Ti-Ni-Rh compound Ti3NiRh2 [P4/mmm] | PET-OMat-S (machine-learned potential) | second-order elastic constant C44 52.41 GPa | Poisson's ratio (Voigt–Reuss–Hill average) 0.383 | speed of sound (longitudinal, polycrystalline) 5.471 km s⁻¹ | S-wave velocity of the polycrystalline material 2.381 km s⁻¹ | Debye temperature from elastic constants 328.4 K